{"formula": "amorphous ternary oxide containing gallium and zinc in a mole ratio of 2 to 1", "case": "O atom (bonded to 2 Ga and 1 Zn; 3.92 Å from the defect) at interstitial H (charge +1; as a hydroxyl; nearest metals Ga at 2.4 Å, Zn at 2.5 Å, Ga at 2.7 Å, Ga at 2.8 Å and Zn at 2.8 Å)", "xc": "HSE06 on r2SCAN geometries", "remark": "such values missed their lab check; a learned potential made the glass", "¹⁷O quadrupolar coupling constant C_Q [MHz]": 3.88}
{"formula": "InGaZnO4 in the amorphous phase", "case": "O atom (bonded to 3 Ga; 3.66 Å from the defect) at an O vacancy holding two H (charge +2; as one H on metal and a hydroxyl; the missing O was bonded to 2 In and 1 Ga; nearest metals Ga at 1.8 Å, In at 2.1 Å, In at 3.0 Å, Ga at 3.7 Å and Ga at 3.7 Å)", "xc": "HSE06 on r2SCAN geometries", "remark": "such values missed their lab check; a learned potential made the glass", "¹⁷O quadrupolar coupling constant C_Q [MHz]": 5.07}
{"formula": "amorphous In2O3", "case": "O atom (bonded to 3 In; 3.09 Å from the defect) at an O vacancy (charge 0; the missing O was bonded to 3 In; nearest metals In at 1.9 Å, In at 2.4 Å, In at 3.1 Å, In at 3.7 Å and In at 3.8 Å)", "xc": "LAK on r2SCAN geometries", "remark": "such values missed their lab check; a learned potential made the glass; the structure isn't a minimum in HSE06; it may ionize in a larger cell; includes a lasting rearrangement of the glass", "¹⁷O quadrupolar coupling constant C_Q [MHz]": -4.30}
{"formula": "amorphous mixed oxide of indium, gallium and zinc in the atomic proportions 2:1:3", "case": "O atom (neighbours Zn at 1.94 Å (which has 4 O), In at 2.04 Å (5 O), In at 2.05 Å (5 O); 3.08 Å from the defect) at an O vacancy (charge 0; the missing O was bonded to 2 In and 1 Zn; nearest metals Zn at 1.7 Å, In at 1.9 Å, In at 2.1 Å, In at 3.3 Å and Zn at 3.5 Å)", "xc": "HSE06 on r2SCAN geometries", "remark": "such values missed their lab check; a learned potential made the glass; it may ionize in a larger cell", "¹⁷O quadrupolar coupling constant C_Q [MHz]": 5.54, "EFG asymmetry parameter η": 0.48}
{"formula": "Ga2O3 in the amorphous phase", "case": "O atom (bonded to 3 Ga at 1.82 to 2.28 Å), quenched sample no. 3, free of defects", "xc": "HSE06 on r2SCAN geometries", "remark": "such values missed their lab check; a learned potential made the glass", "¹⁷O quadrupolar coupling constant C_Q [MHz]": 5.11}
{"formula": "amorphous mixed oxide of indium, gallium and zinc in the atomic proportions 1:1:4", "case": "O atom (bonded to 1 In, 1 Ga and 1 Zn; 3.27 Å from the defect) at interstitial H (charge +1; as a hydroxyl; nearest metals Zn at 2.3 Å, Zn at 2.4 Å, Zn at 2.4 Å, In at 2.5 Å and Zn at 2.6 Å)", "xc": "LAK on r2SCAN geometries", "remark": "such values missed their lab check; a learned potential made the glass; includes a lasting rearrangement of the glass", "¹⁷O quadrupolar coupling constant C_Q [MHz]": 5.12}
{"formula": "amorphous mixed oxide of indium, gallium and zinc in the atomic proportions 1:2:1", "case": "O atom (bonded to 2 In and 1 Ga; 3.29 Å from the defect) at interstitial H (charge -1; as H on metal; nearest metals Zn at 1.6 Å, Ga at 1.8 Å, In at 3.1 Å, Ga at 3.2 Å and Ga at 3.2 Å)", "xc": "HSE06 on r2SCAN geometries", "remark": "such values missed their lab check; a learned potential made the glass; usually not the lowest form at this charge", "¹⁷O quadrupolar coupling constant C_Q [MHz]": 5.50}
{"formula": "amorphous mixed oxide of indium, gallium and zinc in the atomic proportions 5:1:6", "case": "O atom (bonded to 1 In, 1 Ga and 1 Zn; to 2 In, 1 Ga and 1 Zn without the defect; 2.60 Å from the defect) at an O vacancy holding two H (charge +2; as one H on metal and a hydroxyl; the missing O was bonded to 2 In and 1 Ga; nearest metals Ga at 1.7 Å, In at 2.1 Å, Zn at 3.2 Å, In at 3.3 Å and Zn at 3.4 Å)", "xc": "HSE06 on r2SCAN geometries", "remark": "such values missed their lab check; a learned potential made the glass", "¹⁷O quadrupolar coupling constant C_Q [MHz]": 4.71}
{"formula": "amorphous mixed oxide of indium, gallium and zinc in the atomic proportions 2:2:1", "case": "O atom (bonded to 2 In and 1 Ga at 1.85 to 2.19 Å), quenched sample no. 2, free of defects", "xc": "HSE06 on r2SCAN geometries", "remark": "such values missed their lab check; a learned potential made the glass", "¹⁷O quadrupolar coupling constant C_Q [MHz]": 3.36}
{"formula": "amorphous In-Ga oxide (In:Ga = 3:1)", "case": "O atom (bonded to 3 In; to 4 In without the defect; 3.24 Å from the defect) at an O vacancy holding one H (charge -1; as H on metal; the missing O was bonded to 3 In and 1 Ga; nearest metals Ga at 1.3 Å, In at 1.7 Å, In at 2.6 Å, In at 2.6 Å and In at 3.7 Å)", "xc": "r2SCAN", "remark": "such values missed their lab check; a learned potential made the glass; metals trap two of the electrons, and in HSE06 such forms are almost never as stable as charge +1", "¹⁷O quadrupolar coupling constant C_Q [MHz]": 5.42, "EFG asymmetry parameter η": 0.63}
{"formula": "amorphous mixed oxide of indium, gallium and zinc in the atomic proportions 2:3:1", "case": "O atom (bonded to 2 In and 1 Ga; 3.27 Å from the defect) at interstitial H (charge +1; as a hydroxyl; nearest metals Ga at 2.4 Å, Ga at 2.5 Å, Ga at 2.8 Å, Ga at 2.8 Å and In at 3.2 Å)", "xc": "r2SCAN", "remark": "such values missed their lab check; a learned potential made the glass", "¹⁷O quadrupolar coupling constant C_Q [MHz]": 5.37, "EFG asymmetry parameter η": 0.26}
{"formula": "amorphous mixed oxide of indium, gallium and zinc in the atomic proportions 2:1:1", "case": "O atom (bonded to 2 In and 1 Ga; 3.74 Å from the defect) at interstitial H (charge +1; as a hydroxyl; nearest metals Zn at 2.5 Å, In at 2.5 Å, In at 2.6 Å, Ga at 2.7 Å and In at 3.1 Å)", "xc": "LAK on r2SCAN geometries", "remark": "such values missed their lab check; a learned potential made the glass", "¹⁷O quadrupolar coupling constant C_Q [MHz]": 5.10}